| compound | symmetry | system | theory | remark | result |
|---|---|---|---|---|---|
| lithium niobate (LiNbO$_3$) | Pm | N substituting for O (NO) (2-fold site), 1/18 substitution | LDA | - | computed gap between filled and empty levels 0.089 eV |
| Cd3SSeTe | P6_3mc | P atom occupying a S lattice site (P_S), on 1 of 6 sublattice sites | HSE06 | - | computed gap between filled and empty levels 0.000 eV |
| roquesite (copper indium sulfide) | - | Be substituting for Cu (BeCu), 1/8 substitution | SG4 | - | computed gap between filled and empty levels 0.000 eV |
| Ga$_7$AsSb$_6$ | Imm2 | neutral Sb on the Ga site (SbGa) (site 2 of 4), supercell of 28 atoms | r2SCAN | - | computed gap between filled and empty levels 0.000 eV |
| Zr$_4$Sr$_4$O$_{11}$ | P1 | - | LC-ωPBE | - | computed gap between filled and empty levels 6.237 eV |
| RuCs$_2$Cl$_2$Br$_4$ | I4/mmm | neutral Cl vacancy (VCl), supercell of 36 atoms | r²SCAN+rVV10 | doubtful: the run may have ended in a false, metastable or unconverged electronic or spin state | computed gap between filled and empty levels 0.000 eV |
| In$_2$Ag$_2$SiS$_6$ | Cc | Sb substituting for Si (SbSi), 1/4 substitution | LDA | - | computed gap between filled and empty levels 0.000 eV |
| SnPb$_6$S$_7$ | Immm | As substituting for S (AsS) (site 4 of 4), 1/14 substitution | HSE06 | - | computed gap between filled and empty levels 0.000 eV |
| In2AsSb | Cm | Ga substituting for In (site 6 of 8), 1 in 24 | HSE06 | doubtful: the k-mesh, or the interpolation on it, may be too coarse | computed gap between filled and empty levels 0.086 eV |
| SnCd$_{18}$Se$_{17}$ | R3m | - | SOGGA | doubtful: the moment doesn't fit the electron count, so bands are partly filled on this k-mesh | computed gap between filled and empty levels 0.000 eV |
| SnCdAsSb | Cc | - | HSE06 | - | computed gap between filled and empty levels 0.156 eV |
| Al$_2$Sc$_2$Y$_3$N$_7$ | C2/m | - | LDA | - | computed gap between filled and empty levels 0.044 eV |
| Na3POS3 | Cmc21 | N substituting for O, 1 in 4 | r2SCAN | - | computed gap between filled and empty levels 0.971 eV |
| platinum(II) sulfide (PtS) | P4$_2$/m | Ta substituting for Pt (TaPt) (site 1 of 3), 1/16 substitution | BLYP | - | computed gap between filled and empty levels 0.000 eV |
| In$_7$PAs$_4$Sb$_2$ | R3m | - | HSE06 | - | computed gap between filled and empty levels 0.102 eV |
| ordered Ge$_{0.3125}$Si$_{0.6875}$ | Cm | neutral Si vacancy (VSi) (site 3 of 11), supercell of 32 atoms | HSE06 | - | computed gap between filled and empty levels 0.000 eV |
| Co$_3$RhSb$_{12}$ | R$\bar{3}$ | Bi substituting for Sb (BiSb) (next to 1 Co, 1 Rh and 2 Sb), 1/24 substitution | PBEsol | - | computed gap between filled and empty levels 0.049 eV |
| ordered Zr$_{0.25}$Ti$_{0.75}$Se$_2$ | - | 2D slab | HISS | - | computed gap between filled and empty levels 0.741 eV |
| Cu$_2$MgO$_4$ | I4$_1$/amd | neutral Mg vacancy (VMg), supercell of 28 atoms | HISS | - | computed gap between filled and empty levels 1.086 eV; net spin moment of the cell 2 μB; largest spin moment on one atom 0.474 μB |
| Rb2CoI4 | P21/m | neutral Co interstitial, 28-atom cell | HSE06 | - | computed gap between filled and empty levels 0.932 eV; net spin moment of the cell 13 μB; largest spin moment on one atom 2.585 μB |
| Sn$_2$Zn$_3$O$_7$ | Cmc2$_1$ | neutral Sn vacancy (VSn), supercell of 48 atoms | HISS | - | computed gap between filled and empty levels 2.103 eV; net spin moment of the cell 4 μB; largest spin moment on one atom 0.820 μB |
| stannite ZnCu$_2$SiTe$_4$ | I$\bar{4}$2m | Br substituting for Te (BrTe), 1/16 substitution | r²SCAN+D4 | - | computed gap between filled and empty levels 0.193 eV |
| In$_3$AsSb$_2$ | P$\bar{4}$m2 | - | HSE06 | - | computed gap between filled and empty levels 0.152 eV |
| YAB (YAl3B4O12) | R32 | Ge substituting for B (site 1 of 2), 1 in 8 | DD-RSH-CAM | - | computed gap between filled and empty levels 4.285 eV; net spin moment of the cell 1 μB |